DFT results

ZrTaNbN₃ (C2/c) (-0.5% uniaxial strain along [001]) was studied in LDA, where its calculated band gap equals 0.00 eV.